DFT results

r²SCAN gives Ba2BiAsO6 (Fm-3m, No. 225) a transverse acoustic velocity vT in polycrystalline form of 3.086 km/s and an elastic Debye temperature θD of 420.1 K.
HSEsol predicts that SrZn2O3 (Immm) has a transverse acoustic velocity vT in polycrystalline form of 3.245 km/s and an elastic Debye temperature θD of 471.9 K.